Computed values

substitutional antimony on an ruthenium site in a-Ru$_{50}$Ti$_{50}$, mean of the per-site values
functional: PBEsol on r²SCAN geometries
remark: not checked against measurements; a learned potential made the glass; sites were chosen for an easy hop of the host's atom
binding energy to a neighbouring Ru vacancy (positive if they attract): 0.40 eV

aqueous reaction of the HF$_{2}$⁻ anion with Zn(OH)(H$_{2}$O)$_{2}$-OGa(OH)$_{2}$(H$_{2}$O) (a model cluster for oxides of In, Ga, Zn or Sn, including IGZO and ITO) that breaks the Zn-O bond, alternative path (not the lowest found) with the incoming ligand adding to the metal first, 3 extra explicit waters, 1 M etchant
functional: ωB97M-V/C-PCM//B3LYP-D4
remark: this method missed its lab check; the metal has fewer neighbors than in many solids, so may react far more easily than its film; the metal may hold too few waters; ωB97M-V's barriers on metals are below measured ones; forms with a further bridge, which can be much lower, were left out
Gibbs energy barrier at 25 °C (largest rise from the reactants or any minimum reached first): 27.6 kJ/mol

gas-phase addition of SiH$_{2}$Cl$_{2}$ onto Nb((CH$_{3}$)$_{3}$CN)(N(CH$_{3}$)$_{2}$)3, yielding the adduct Nb(SiH$_{2}$ClNC(CH$_{3}$)$_{3}$)(N(CH$_{3}$)$_{2}$)3Cl
functional: PW6B95-D3(BJ)//ωB97X-D3(BJ)
remark: not checked against measurements
reaction enthalpy at 298 K: -90.2 kJ/mol

elementary step *SiH$_{2}$Br$_{2}$ → *SiH$_{2}$Br + *Br on the Si/Ti-terminated (131) facet of TiSi$_{2}$ (C54 structure, a < b < c)
functional: harmonic transition-state theory on RPBE//rev-vdW-DF2
remark: an adsorbate has partly split; it probably has a faster way to split
log10 of the forward rate constant in s⁻¹ (200 °C): 11.7
log10 of the forward rate constant in s⁻¹ (300 °C): 11.9
log10 of the forward rate constant in s⁻¹ (400 °C): 12.0

Mg at the coincidence interface of Rh(111) with N-terminated TiN(111), one solute atom per 1.00 nm², matched at 16:13 surface cells, rotated by 13.9°, TiN strained by -0.4% and -0.4%
functional: r²SCAN
remark: this method missed its lab check; an idealized interface, with no sites tried inside the TiN; the host has moments that may be an artifact
Rice-Wang change in the work of separation per solute atom (negative if embrittling) (solute on the TiN fracture surface): -0.63 eV
change in the work of separation per area (solute on the TiN fracture surface): -0.10 J/m²

conversion of surface-bound cyclo[CH(O)CHCHCHCHCH] to cyclo[CCHCH(O)CHCHCH] by O adatoms, with OH* as co-product, on W(110)
functional: harmonic transition-state theory on r²SCAN+rVV10//rev-vdW-DF2
remark: the same calculation in rev-vdW-DF2 missed its lab check on barriers
log10 of the forward rate constant in s⁻¹ (200 °C, per site at unit coverages): -3.2
log10 of the forward rate constant in s⁻¹ (300 °C, per site at unit coverages): -0.4
log10 of the forward rate constant in s⁻¹ (400 °C, per site at unit coverages): 1.7
log10 of the backward rate constant in s⁻¹ (300 °C, per site at unit coverages): 6.1

non-crystalline In–Ga–Zn oxide with [In]:[Ga]:[Zn] = 5:1:3, O atom (bonded to 2 In and 2 Zn; 3.48 Å from the defect) at interstitial H (charge -1; as a hydroxyl; nearest metals Zn at 2.3 Å, In at 2.6 Å, Ga at 2.8 Å, In at 2.9 Å and Zn at 3.0 Å)
functional: LAK on r²SCAN geometries
remark: such values missed their lab check; a learned potential made the glass; it may ionize in a larger cell; metals trap two of the electrons, and in HSE06 such forms are almost never as stable as charge +1
quadrupole coupling C_Q of ¹⁷O: 3.78 MHz

non-crystalline In–Ga–Zn oxide with [In]:[Ga]:[Zn] = 3:1:1, O atom (neighbours In at 2.08 Å (which has 4 O), In at 2.26 Å (4 O), In at 2.26 Å (6 O); 2.29 Å from the defect) at an O vacancy (charge 0; the missing O was bonded to 4 In; nearest metals In at 1.8 Å, In at 1.9 Å, In at 2.3 Å, In at 2.8 Å and Zn at 3.8 Å)
functional: HSE06 ΔSCF on r²SCAN geometries
remark: not checked against measurements; a learned potential made the glass; the structure isn't a minimum in HSE06; includes a lasting rearrangement of the glass
core-level O 1s binding-energy shift (relative to its element's mean in the defect-free film): -0.62 eV